SnTeS4 (space group No. 2), +1% (100) biaxial strain, out-of-plane dimension fixed / evGW@r²SCAN / calculated band gap: 1.80 eV
GeH3Cl (space group Cmc21) / HSE06+D3 / calculated band gap: 6.15 eV
LaYRh2In4 (space group No. 12), under 1.5 GPa pressure / optPBE-vdW / calculated band gap: 0.00 eV
FePdNi (space group No. 44) / rMS-RPBEl / calculated band gap: 0.00 eV
Cd2SiGeP3Bi (space group No. 1) / SCAN / calculated band gap: 0.60 eV
TlCu2InCl6 (space group No. 148), under uniaxial strain of -0.75% in the [11-20] direction / HSE06 hybrid DFT / calculated band gap: 2.90 eV
Sc2TiN3 (space group Cmmm) / HSE12s / calculated band gap: 0.00 eV
HfSnO4 (space group No. 115) / PBE0 / calculated band gap: 4.05 eV
Ga6NP5 (space group No. 156), -0.5% equibiaxial strain in (0001) / DFT (PBEsol) / calculated band gap: 0.00 eV
Mo4WAl (space group No. 12), -1% equibiaxial strain in (001) / HSE06 hybrid DFT / calculated band gap: 0.00 eV
La2Zn17 (space group R-3m) / HSE06 hybrid DFT / calculated band gap: 0.00 eV
ordered ZrAs0.25P0.75 (space group No. 221), using the Am4AsP3 cell parameters / DFT (PBEsol) / calculated band gap: 0.00 eV